zirconium phosphite (space group #147)
functional: r2SCAN+rVV10
average Bader charge of Zr: 2.84 e
average Bader charge of H: -0.57 e
average Bader charge of P: 3.70 e
average Bader charge of O: -1.52 e